Calculated properties

r2SCAN+rVV10 run on CsCl-type PrHg(100)/h-YInO3(10-10) stack (remark: this method failed a lab check: work of separation) finished: work of separation (WoS) = 2.72 J m-2
r2SCAN+rVV10 run on Fm-3m YH2(111) on Fm-3m Rh2P(110) finished: work of separation (WoS) = 2.41 J m-2, shortest film–substrate distance = 1.71 Å, contact potential difference Φ(YH2) − Φ(Rh2P) = -1.98 eV